DFT results

Ba$_2$BiN$_2$Nb [No. 11] was studied in r2SCAN+rVV10, where its bulk modulus equals 42 GPa.

Within r2SCAN, TaRu2 [Immm] is found to have a bulk modulus of 275 GPa.